First-principles data

crystal	system	functional	remark	principal ⁷³Ge hyperfine value (smallest in size) [MHz]	principal ⁷³Ge hyperfine value (middle in size) [MHz]	principal ⁷³Ge hyperfine value (largest in size) [MHz]
Ge	substitutional phosphorus atom neighboring a monovacancy, at the measured lattice, charge 0, spin 1/2, about Cs symmetry, nucleus: Ge with 4 Ge at 2.44 to 2.47 Å, 4.18 Å from the atom with the most spin, mean of 2 alike	HSE06 hybrid DFT	probably depends on the cell's size; sensitive to the k-mesh; rough, as it's sensitive to the k-mesh; the isotropic part lacks core polarization	-4.37	-4.64	-11.9